First-principles data

r²SCAN gives PtPd5Hf2 in #55 a ⟨q_Bader⟩(Hf) of 1.89 e, a ⟨q_Bader⟩(Pd) of -0.56 e and a ⟨q_Bader⟩(Pt) of -0.98 e.

r²SCAN gives LaMg2PtAu in I4mm a ⟨q_Bader⟩(La) of 1.62 e, a ⟨q_Bader⟩(Mg) of 1.49 e, a ⟨q_Bader⟩(Pt) of -2.49 e and a ⟨q_Bader⟩(Au) of -2.11 e.

r²SCAN predicts that GaAu6Ag3 in #11 has a ⟨q_Bader⟩(Ag) of 0.22 e, a ⟨q_Bader⟩(Au) of -0.24 e and a ⟨q_Bader⟩(Ga) of 0.76 e.

r2SCAN+rVV10 predicts that C19H15BrN2O in #2 has a ⟨q_Bader⟩(C) of 0.09 e, a ⟨q_Bader⟩(H) of 0.15 e, a ⟨q_Bader⟩(O) of -1.23 e, a ⟨q_Bader⟩(N) of -1.31 e and a ⟨q_Bader⟩(Br) of -0.10 e.

r2SCAN+rVV10 gives Bi2Y3Te in #71 a ⟨q_Bader⟩(Y) of 1.69 e, a ⟨q_Bader⟩(Bi) of -1.78 e and a ⟨q_Bader⟩(Te) of -1.52 e.

r²SCAN gives Sn2Mg2Ba in #129 a ⟨q_Bader⟩(Ba) of 1.25 e, a ⟨q_Bader⟩(Mg) of 1.45 e and a ⟨q_Bader⟩(Sn) of -2.07 e.

r²SCAN predicts that W4Nb2Ta3 in #12 has a ⟨q_Bader⟩(Ta) of 0.49 e, a ⟨q_Bader⟩(Nb) of 0.31 e and a ⟨q_Bader⟩(W) of -0.52 e.

r²SCAN gives Zn6Mg6Sc in #71 a ⟨q_Bader⟩(Sc) of 1.25 e, a ⟨q_Bader⟩(Mg) of 1.38 e and a ⟨q_Bader⟩(Zn) of -1.50 e.

r2SCAN+rVV10 gives Cs3Cd2SnCl9 in P-3m1 a ⟨q_Bader⟩(Cs) of 0.89 e, a ⟨q_Bader⟩(Cd) of 1.22 e, a ⟨q_Bader⟩(Sn) of 1.38 e and a ⟨q_Bader⟩(Cl) of -0.72 e.

r2SCAN+U predicts that CrSrF6 in #12 has a ⟨q_Bader⟩(Sr) of 1.79 e, a ⟨q_Bader⟩(Cr) of 2.33 e and a ⟨q_Bader⟩(F) of -0.69 e.

r²SCAN predicts that Pt2Rh3Fe4 in #12 has a ⟨q_Bader⟩(Fe) of 0.74 e, a ⟨q_Bader⟩(Rh) of -0.39 e and a ⟨q_Bader⟩(Pt) of -0.89 e.

r2SCAN+rVV10 gives CrSeS in #187 a ⟨q_Bader⟩(Cr) of 1.21 e, a ⟨q_Bader⟩(Se) of -0.54 e and a ⟨q_Bader⟩(S) of -0.67 e.